According to HSE06 ΔSCF on r²SCAN geometries, a Zn atom (neighbours O at 1.92, 1.94, 2.03 and 2.08 Å; nearest metal Ga at 3.07 Å) in amorphous GaZnO_x (Ga/Zn = 5/1) (no defects, quench #2) (remark: not checked against measurements; a learned potential made the glass) has a core-level Zn 2p binding-energy shift (relative to its element's mean in the defect-free film) of -0.13 eV. At the HSE06 ΔSCF on r²SCAN+rVV10 geometries level, a C atom (in C5H13O2Si; bonded to 2 H and 2 C) of the adsorbed product of the step O-H* + Si(nPr)(OMe)3 → O-Si(nPr)(OMe)2* + MeOH on amorphous SiO2 with 4.1 OH per nm² (coverage 0.69 per nm²) (remark: its lab check passed, but had no case like this; one small patch, and a learned potential made the glass; the surface is metastable, as it has a lower form; the product may have lower forms) shows a core-level C 1s binding energy (from the vacuum level of the adsorbate-free surface, calibrated to one measured line) of 290.89 eV.